Simulation summary

* triclinic ordered Sc0.8Al0.1Ga0.1N in P-1: LDA (remark: doubtful: it includes the strain energy of another functional's geometry) energy of mixing from Sc4AlN5 and Sc4GaN5 in the C2/m structure 0.262 meV/atom